Computed values

r2SCAN predicts that CsRbBa2AsSb [P4mm] has a mixing energy relative to Cs2Ba2AsSb and Rb2Ba2AsSb in the P4mm structure of 1.026 meV per atom. HSE06 gives CsRb3Ba4As2Sb2 [I4mm] a mixing energy relative to Cs2Ba2AsSb and Rb2Ba2AsSb in the P4mm structure of 1.000 meV per atom.